Computed values

MnTiO4 in P2_1/c / r2SCAN+U / total magnetic moment per atom 0.0 μB per atom
K3PaU2S6 in C2/m / r2SCAN+rVV10 / total magnetic moment per atom 0.0 μB per atom
HgOsBr6 in C2/c / r2SCAN+rVV10 / total magnetic moment per atom 0.0 μB per atom
Rb2CuNi3F12 in R-3m / r2SCAN+U / total magnetic moment per atom 0.2 μB per atom